Compound; Space group; Case; Functional; Remark; Anharmonic fundamental wavenumber without mode coupling [cm-1]; ν_anh(0→2) [cm-1]; Anharmonic fundamental ν_01 after H → D isotopic substitution [cm-1]; Anharmonic isotopic frequency ratio ν_H/ν_D; Percentage change in wavenumber from harmonic to anharmonic [%]
alpha-quartz GeO2; #152; yttrium–hydrogen defect pair (Y_Ge–H_i), charge 0, C1 symmetry, local vibrational mode: the highest of 4, mainly a stretch of O-H; DFT (r2SCAN); the neighbours' giving way would lower it by roughly 3%; 3206; 6153; 2384; 1.345; -6.8
zinc-blende GaAs; #216; vacancy–hydrogen defect pair (V_As–H_i), charge +2, C3v symmetry, local vibrational mode: the highest of 2, mainly a stretch of Ga-H; DFT (r2SCAN); -; 1544; 2989; 1119; 1.379; -6.0
cubic CdTe; -; sodium–hydrogen defect pair (Na_Cd–H_i), charge 0, C3v symmetry, local vibrational mode: the highest of 4, mainly a stretch of Te-H; DFT (r2SCAN); -; 1996; 3905; 1435; 1.391; -4.1